Simulation summary

YLiSi in P-62m, hexagonal, ε_biax = -3.6% in the (0001) plane | GGA-PBEsol (remark: doubtful) | DOS within ~0.2 eV of E_F: 0.117 states/eV per atom
Li2Si in R-3m, rhombohedral, under uniaxial strain of -1% in the [0001] direction | GGA-PBE | DOS within ~0.2 eV of E_F: 0.187 states/eV per atom